- Fe2IrRh6 in No. 12: EV93 magnetic moment 0.68 μB per atom
- C54 RuAl2, Al-site Au (Au_Al), sublattice concentration 1/16: WC (remark: doubtful: it includes the strain energy of another functional's geometry) substitution energy E_sub 1.98 eV
- Ti3CoSi2 in No. 58: SevenNet-l3i5 (machine-learned potential) (remark: without LO-TO splitting) highest phonon wavenumber at q = 0 (without LO–TO splitting) 429 1/cm
- USbTe in No. 129, (100) surface plane, 4.2 Å thick layer: PBEsol+SOC (remark: doubtful: the cells may be in different spin or electronic states, so their differences needn't come from the stated change) near-Fermi-level density of states (DOS, window half-width ≈ 0.2 eV) 1.819 states/eV per atom, highest spin moment of any atom 2.220 μB, magnitude of the largest atomic orbital magnetic moment 3.160 μB
- Tl2ZrBr6 in No. 148, Tl-site In (In_Tl), sublattice concentration 1/8: HSE06 (remark: doubtful: it includes the strain energy of another functional's geometry) substitution energy E_sub 0.39 eV
- B8 aluminum monophosphide, Al-site Ir (Ir_Al), 6.25% Ir substitution: HSE06 near-Fermi-level density of states (DOS, window half-width ≈ 0.4 eV) 0.086 states/eV per atom
- YNiF5 in No. 15, (100) surface plane, 8.1 Å thick layer: HSE06 (remark: not the ground state) CBM depth below vacuum 3.68 eV
- WMo2VS8 in No. 187, neutral S vacancy defect (Va_S) (site 4 of 4), 36-atom supercell: rVV10 near-Fermi-level density of states (DOS, window half-width ≈ 0.4 eV) 0.188 states/eV per atom, spin polarization near the Fermi level 3.44 %, net spin magnetization integrated over the cell 1.266 μB, highest spin moment of any atom 0.347 μB